First-principles data

| crystal | space group | case | theory | remark | result |
|---|---|---|---|---|---|
| Tl3(SeO4)2 | #166 | - | r2SCAN+rVV10 | - | density 7.27 g/cc; energy relative to the most stable decomposition products 12 meV per atom; atomisation energy per atom 3.58 eV/atom; electronic DOS g(E_F) 0.19 per eV per atom |
| Nb3Sb4Te3 | #229 | - | r2SCAN+rVV10 | - | density 7.97 g/cc; energy relative to the most stable decomposition products 71 meV per atom; atomisation energy per atom 4.25 eV/atom; electronic DOS g(E_F) 0.67 per eV per atom |
| FrRu2P2 | #129 | - | DFT (r2SCAN) | - | volume 23.6 A^3/atom |
| Hf24In7Ga8B24 | #150 | temperature: 1000 | PET-MAD, by classical dynamics at 300 K | - | linear thermal expansivity at 300 K by molecular dynamics using a universal machine-learned force field 9.8 ×10⁻⁶ K⁻¹ |
| KBa3BiZn2Ge3O14 | #4 | - | hybrid DFT (HSE06) | - | calculated bandgap energy 2.58 eV |
| LiInN | #194 | - | hybrid DFT (HSE06) | - | calculated bandgap energy 1.62 eV |
| NaLi2VSi4O12 | P21 | - | hybrid DFT (HSE06) | - | calculated bandgap energy 4.67 eV |
| pseudobrookite Sc2TiO5 | - | treated as non-magnetic | DFT (r2SCAN) | - | density 3.62 g/cc; atomisation energy per atom 7.02 eV/atom |
| AgCd4Sc(BF4)4F12 | #2 | - | HSEsol | - | volume 14.3 A^3/atom |
| Ta2ReP | #121 | - | r2SCAN+rVV10 | - | density 15.80 g/cc; atomisation energy per atom 7.59 eV/atom; electronic DOS g(E_F) 0.522 per eV per atom |
| Sr23Zr4GeO32 | #8 | - | PBE0 | - | calculated bandgap energy 4.54 eV |
| Co7Al22O40 | #5 | - | DFT (r2SCAN) | the magnetic order is undecided | highest magnetic moment on any atom 2.43 μB; magnetization 0.05 T; E(lowest non-FM order) − E(FM) -11 meV per magnetic atom |